Computed values

Al solute at the Σ17 (530)[001] symmetrical tilt GB in bcc Mo, Mo-site substitution, d = 3.6 Å from the GB plane, GB area per solute 0.87 nm² by r²SCAN (remark: this method missed its lab check) -> energy change on moving the solute from a substitutional site in bulk Mo to the segregation site 0.14 eV